[TPSS] Cs2PbO3 (Cmc21), at 1 GPa: volume = 22.7 Å3/atom
[MACE-MPA-0 (machine-learned potential)] Ni3Cu3Sn2 (Pm): volume = 13.6 Å3/atom